DFT results

[DFT (r2SCAN)] Y6AuSe5 (space group C2/m), (010) surface, 18.2 Å film: electron work function = 2.72 eV